{"formula": "tungsten carbide", "sg": "P-6m2, #187", "case": "P trapped at a vacancy of C", "xc": "r2SCAN+rVV10 on rescaled r2SCAN geometries", "remark": "not checked against measurements; the small cell strains the interstitial, raising its energy", "log₁₀(N_vac/N_host) for a trapped P fraction of 0.5 at T = 100 °C": -101.4, "log₁₀(N_vac/N_host) for a trapped P fraction of 0.5 at T = 400 °C": -56.0, "log₁₀(N_vac/N_host) for a trapped P fraction of 0.5 at T = 800 °C": -34.9}